First-principles data

Compound; Symmetry; Functional; Result; experiment
SrCl₂F₂; C2/m; r²SCAN shifted to the HSE06 gap; "index of refraction along b at a wavelength of 589 nm 1.48; refractive index at 589 nm in a direction 28° from the a axis 1.49; 589 nm refractive index for polarization 38° off the c-axis 1.89"; -
Cm(CO3)F; P-62m; r²SCAN shifted to the HSE06 gap; "index of refraction at 589 nm for light polarized perpendicular to the c-axis 1.75; refractive index along the c axis at 589 nm 1.83"; -
cesium sodium osmium chloride (CsNaOsCl₆); C2; r²SCAN+rVV10 shifted to the HSE06 gap; "589 nm refractive index for polarization 27° off the c-axis 1.81; refractive index at 589 nm in a direction 29° from the a axis 1.86; index of refraction along b at a wavelength of 589 nm 1.89"; -
NaAlPo₂; I4/mcm; r²SCAN+rVV10 shifted to the HSE06 gap; "index of refraction at 589 nm for light polarized perpendicular to the c-axis 3.42; refractive index along the c axis at 589 nm 3.70"; -
chalcopyrite cadmium silicon phosphide; -; r²SCAN shifted to the HSE06 gap; "index of refraction at 589 nm for light polarized perpendicular to the c-axis 3.38; refractive index along the c axis at 589 nm 3.35"; refractive index = 3.414 (at 632.8 nm, in the basal plane, 300 K), refractive index = 3.379 (at 632.8 nm, along c, 300 K)
rubidium hafnium sulfide (Rb₂HfS₃); Cmcm; r²SCAN+rVV10 shifted to the HSE06 gap; "n (E ∥ a, λ = 589 nm) 2.09; index of refraction along b at a wavelength of 589 nm 2.13; refractive index along the c axis at 589 nm 2.31"; -
C₁₅H₁₇ClO; P2₁; r²SCAN+rVV10 shifted to the HSE06 gap; "index of refraction along b at a wavelength of 589 nm 1.66; refractive index at 589 nm in a direction 45° from the a axis 1.74; 589 nm refractive index for polarization 35° off the c-axis 2.06"; -
rubidium neptunium titanium oxide (RbNpTiO₅); C2/c; r²SCAN shifted to the HSE06 gap; "refractive index at 589 nm in a direction 15° from the a axis 1.93; index of refraction along b at a wavelength of 589 nm 2.02; 589 nm refractive index for polarization 11° off the c-axis 2.11"; -